{"compound": "bare NiSi(010), in the setting Pnma, whose b is the shortest axis", "system": "Cl atom (bonded to Si, and to Ni of the surface) of intact adsorbed SiMe3Cl, coverage 0.89 per nm²", "method": "PBEsol ΔSCF on r2SCAN+rVV10 geometries", "remark": "its lab check passed, but had no case like this; the thin slab distorts; the surface is metastable, as it has a lower form; at best metastable, as a reacted form is lower", "Cl 2p3/2 core-level binding energy (CLBE, Fermi-level reference, aligned to one measured peak) [eV]": 199.89}
{"compound": "OH- and H-passivated Ge(100)-2×1 (one of each per dimer, OH lining one side of the row and H the other)", "system": "Cl atom (no bond to the surface; accepting 2 H bonds from O) of reacted SiMe3Cl (split into C3H9Si (on O) and Cl (with no bond to the surface)), adsorbed at an areal density of 0.78/nm²", "method": "PBEsol ΔSCF on r2SCAN+rVV10 geometries", "remark": "its lab check passed, but had no case like this; other products may be lower", "Cl 2p3/2 core-level binding energy (CLBE, from the surface's pre-adsorption vacuum level, aligned to one measured peak) [eV]": 202.36}
{"compound": "bare (110) face of RuAl", "system": "Cl atom (in CH3AlCl; bonded to Al, and to Ru of the surface) of reacted AlMeCl2 (split into CH3AlCl (on Ru) and Cl (on Al and Ru)), adsorbed at an areal density of 1.00/nm²", "method": "PBEsol ΔSCF on r2SCAN+rVV10 geometries", "remark": "its lab check passed, but had no case like this; other products may be lower", "Cl 2p3/2 core-level binding energy (CLBE, Fermi-level reference, aligned to one measured peak) [eV]": 198.74}
{"compound": "amorphous SiO2 surface at a coverage of 4.1 OH per nm²", "system": "Cl atom (in ClHHfO; bonded to Hf; accepting an H bond from O) of the adsorbed product of the step (O)2HfCl2* + H2O → (O)2HfCl(OH)* + HCl (earlier: HfCl4 binds at O-H and loses Cl as HCl, then the grafted group loses Cl as HCl to another O-H), adsorbed at an areal density of 0.69/nm²", "method": "PBEsol ΔSCF on r2SCAN+rVV10 geometries", "remark": "its lab check passed, but had no case like this; one small patch, and a learned potential made the glass; the surface is metastable, as it has a lower form; the product may have lower forms", "Cl 2p3/2 core-level binding energy (CLBE, from the surface's pre-adsorption vacuum level, aligned to one measured peak) [eV]": 205.07}
{"compound": "amorphous Al2O3 surface at a coverage of 7.2 OH per nm²", "system": "Cl atom (bonded to Si; Cl-Si 2.03 Å; one of 4 alike) of intact adsorbed Si2Cl6, adsorbed at an areal density of 0.90/nm²", "method": "HSE06 ΔSCF on r2SCAN+rVV10 geometries", "remark": "its lab check passed, but had no case like this; one small patch, and a learned potential made the glass; the surface is metastable, as it has a lower form; a bond of the surface opens", "Cl 2p3/2 core-level binding energy (CLBE, from the surface's pre-adsorption vacuum level, aligned to one measured peak) [eV]": 204.80}
{"compound": "OH-terminated m-HfO2(-111) (terminal OH: 2.3 nm⁻², bridging OH: 2.3 nm⁻²)", "system": "Cl atom (bonded to Cl; accepting an H bond from O) of intact adsorbed Cl2, adsorbed at an areal density of 0.76/nm²", "method": "HSE06 ΔSCF on r2SCAN+rVV10 geometries", "remark": "its lab check passed, but had no case like this; less sure, as electrons probably drifted into a level that the hole pulls down", "Cl 2p3/2 core-level binding energy (CLBE, from the surface's pre-adsorption vacuum level, aligned to one measured peak) [eV]": 204.76}
{"compound": "amorphous InGaZnO4 with 6.9 OH per nm²", "system": "Cl atom (bonded to Hf; accepting an H bond from O; Cl-Hf 2.54 Å; one of 3 alike) of intact adsorbed HfCl4, coverage 0.86 per nm²", "method": "HSE06 ΔSCF on r2SCAN+rVV10 geometries", "remark": "its lab check passed, but had no case like this; one small patch, and a learned potential made the glass; the surface is metastable, as it has a lower form; a bond of the surface opens", "Cl 2p3/2 core-level binding energy (CLBE, from the surface's pre-adsorption vacuum level, aligned to one measured peak) [eV]": 202.76}
{"compound": "(2×2) phase of fcc-site O on Ir(111) at 1/4 ML coverage", "system": "Cl atom (bonded to Ir of the surface; one of 3 alike) of reacted GeCl4 (split into ClGe (on Ir) and 3 × Cl (on Ir)), adsorbed at an areal density of 0.98/nm²", "method": "RPBE ΔSCF on r2SCAN+rVV10 geometries", "remark": "its lab check passed, but had no case like this; other products may be lower", "Cl 2p3/2 core-level binding energy (CLBE, Fermi-level reference, aligned to one measured peak) [eV]": 197.04}
{"compound": "bare Co(0001)", "system": "Cl atom (in Cl3Hf; bonded to Hf; one of 2 alike) of the adsorbed product of the step HfCl4 → HfCl3* + Cl*, coverage 1.19 per nm²", "method": "RPBE ΔSCF on r2SCAN+rVV10 geometries", "remark": "its lab check passed, but had no case like this; the product may have lower forms", "Cl 2p3/2 core-level binding energy (CLBE, Fermi-level reference, aligned to one measured peak) [eV]": 198.74}
{"compound": "bare (111)-oriented aluminum surface", "system": "Cl atom (in Cl4Mo; bonded to Mo, and to Al of the surface; one of 2 alike) of the adsorbed product of the step MoCl5 → MoCl4* + Cl*, adsorbed at an areal density of 0.91/nm²", "method": "r2SCAN ΔSCF on r2SCAN+rVV10 geometries", "remark": "its lab check passed, but had no case like this; the product may have lower forms", "Cl 2p3/2 core-level binding energy (CLBE, Fermi-level reference, aligned to one measured peak) [eV]": 198.92}
{"compound": "bare CoSi2(111), ending in a Si-Co-Si trilayer", "system": "Cl atom (bonded to In) of intact adsorbed InCl3, coverage 0.91 per nm²", "method": "PBEsol ΔSCF on r2SCAN+rVV10 geometries", "remark": "its lab check passed, but had no case like this; at best metastable, as a reacted form is lower; a charge-transfer final state, so the main line may lie higher", "Cl 2p3/2 core-level binding energy (CLBE, Fermi-level reference, aligned to one measured peak) [eV]": 198.27}
{"compound": "dimerized Si(100) (2×1) with a monolayer of H, one on each dimer atom", "system": "Cl atom (in Cl5Si2; bonded to Si; one of 5 alike) of the adsorbed product of the step Si-H* + Si2Cl6 → Si-Si(SiCl3)Cl2* + HCl (SiCl3 = trichlorosilyl), adsorbed at an areal density of 0.85/nm²", "method": "HSE06 ΔSCF on r2SCAN+rVV10 geometries", "remark": "its lab check passed, but had no case like this; the product may have lower forms", "Cl 2p3/2 core-level binding energy (CLBE, from the surface's pre-adsorption vacuum level, aligned to one measured peak) [eV]": 204.91}
{"compound": "bare Ru(0001)", "system": "Cl atom (bonded to B, and to Ru of the surface; one of 3 alike) of intact adsorbed BCl3, coverage 0.99 per nm²", "method": "RPBE ΔSCF on r2SCAN+rVV10 geometries", "remark": "its lab check passed, but had no case like this; at best metastable, as a reacted form is lower", "Cl 2p3/2 core-level binding energy (CLBE, Fermi-level reference, aligned to one measured peak) [eV]": 199.30}
{"compound": "bare Mo(110)", "system": "Cl atom (bonded to 3 Mo of the surface; one of 2 alike) of the adsorbed product of the step MoCl4* → MoCl3* + Cl* (earlier: MoCl5 dissociates at its bond to Cl), coverage 0.89 per nm²", "method": "r2SCAN ΔSCF on r2SCAN+rVV10 geometries", "remark": "its lab check passed, but had no case like this; the product may have lower forms", "Cl 2p3/2 core-level binding energy (CLBE, Fermi-level reference, aligned to one measured peak) [eV]": 199.30}
{"compound": "β-Si3N4(0001) slab terminated by 6.0 NH2 and 6.0 NH per square nanometer of surface", "system": "Cl atom (bonded to Al; accepting an H bond from N; one of 2 alike) of intact adsorbed AlMeCl2, adsorbed at an areal density of 0.67/nm²", "method": "HSE06 ΔSCF on r2SCAN+rVV10 geometries", "remark": "its lab check passed, but had no case like this", "Cl 2p3/2 core-level binding energy (CLBE, from the surface's pre-adsorption vacuum level, aligned to one measured peak) [eV]": 202.88}
{"compound": "bare (100) face of TiN", "system": "Cl atom (bonded to Ti of the surface) of the adsorbed product of the step MoCl5 → MoCl4* + Cl*, adsorbed at an areal density of 0.86/nm²", "method": "RPBE ΔSCF on r2SCAN+rVV10 geometries", "remark": "its lab check passed, but had no case like this; the product may have lower forms", "Cl 2p3/2 core-level binding energy (CLBE, Fermi-level reference, aligned to one measured peak) [eV]": 197.84}
{"compound": "hydroxylated wurtzite ZnO(0001) surface with 5.6 OH per nm² in bridge sites", "system": "Cl atom (in BCl; bonded to B) of reacted BCl3 (split into BCl (on O) and 2 × Cl (on Zn)), adsorbed at an areal density of 0.92/nm²", "method": "r2SCAN ΔSCF on r2SCAN+rVV10 geometries", "remark": "its lab check passed, but had no case like this; the slab has an unscreened polarization field; the slab's own field lowers the top's lines by roughly 0.2 eV against the substrate's; other products may be lower", "Cl 2p3/2 core-level binding energy (CLBE, from the surface's pre-adsorption vacuum level, aligned to one measured peak) [eV]": 203.05}
{"compound": "bare (110) face of NiAl", "system": "Cl atom (bonded to In) of intact adsorbed InCl3, adsorbed at an areal density of 1.08/nm²", "method": "PBEsol ΔSCF on r2SCAN+rVV10 geometries", "remark": "its lab check passed, but had no case like this; a charge-transfer final state, so the main line may lie higher", "Cl 2p3/2 core-level binding energy (CLBE, Fermi-level reference, aligned to one measured peak) [eV]": 198.09}
{"compound": "bare (110)-oriented tungsten surface", "system": "Cl atom (bonded to B, and to W of the surface; one of 3 alike) of intact adsorbed BCl3, adsorbed at an areal density of 0.88/nm²", "method": "RPBE ΔSCF on r2SCAN+rVV10 geometries", "remark": "its lab check passed, but had no case like this; at best metastable, as a reacted form is lower", "Cl 2p3/2 core-level binding energy (CLBE, Fermi-level reference, aligned to one measured peak) [eV]": 199.73}
{"compound": "bare (111) slab of bixbyite-phase In2O3", "system": "Cl atom (bonded to 3 In of the surface) of reacted MoO2Cl2 (split into ClMoO2 (on In and O) and Cl (on In)), adsorbed at an areal density of 0.56/nm²", "method": "r2SCAN ΔSCF on r2SCAN+rVV10 geometries", "remark": "its lab check passed, but had no case like this; other products may be lower", "Cl 2p3/2 core-level binding energy (CLBE, from the surface's pre-adsorption vacuum level, aligned to one measured peak) [eV]": 204.31}
{"compound": "bare hexagonal La2O3(0001) surface", "system": "Cl atom (in Cl3Hf; bonded to Hf, and to 2 La of the surface) of the adsorbed product of the step HfCl4 → HfCl3* + Cl*, adsorbed at an areal density of 0.83/nm²", "method": "HSE06 ΔSCF on r2SCAN+rVV10 geometries", "remark": "its lab check passed, but had no case like this; the product may have lower forms; a little less sure, as it converged slowly", "Cl 2p3/2 core-level binding energy (CLBE, from the surface's pre-adsorption vacuum level, aligned to one measured peak) [eV]": 203.29}
{"compound": "bare (111)-oriented copper surface", "system": "Cl atom (bonded to Al, and to Cu of the surface; one of 2 alike) of intact adsorbed AlCl3, adsorbed at an areal density of 1.14/nm²", "method": "RPBE ΔSCF on r2SCAN+rVV10 geometries", "remark": "its lab check passed, but had no case like this", "Cl 2p3/2 core-level binding energy (CLBE, Fermi-level reference, aligned to one measured peak) [eV]": 198.57}
{"compound": "bare (111)-oriented rhodium surface", "system": "Cl atom (in AlCl2; bonded to Al, and to Rh of the surface) of the adsorbed product of the step AlCl3 → AlCl2* + Cl*, adsorbed at an areal density of 1.01/nm²", "method": "r2SCAN ΔSCF on r2SCAN+rVV10 geometries", "remark": "its lab check passed, but had no case like this; the product may have lower forms", "Cl 2p3/2 core-level binding energy (CLBE, Fermi-level reference, aligned to one measured peak) [eV]": 198.43}
{"compound": "AlN(10-10), with one NH2 on each top Al and one H on each top N", "system": "Cl atom (in ClH2Si; bonded to Si; accepting 3 H bonds from N) of the adsorbed product of the step N-H* + SiH2Cl2 → N-SiH2Cl* + HCl, coverage 1.08 per nm²", "method": "r2SCAN ΔSCF on r2SCAN+rVV10 geometries", "remark": "its lab check passed, but had no case like this; the product may have lower forms", "Cl 2p3/2 core-level binding energy (CLBE, from the surface's pre-adsorption vacuum level, aligned to one measured peak) [eV]": 201.69}
{"compound": "gaseous chlorosilane (SiH3Cl)", "system": "Cl atom (bonded to Si), gas phase, single molecule", "method": "HSE06 ΔSCF on r2SCAN+rVV10 geometries", "Cl 2p3/2 ionization potential (IP, relative to vacuum, aligned to one experimental line) [eV]": 206.23, "Cl 2p3/2 XPS chemical shift referenced to the Cl atom bonded to H in the free HCl molecule [eV]": -1.16}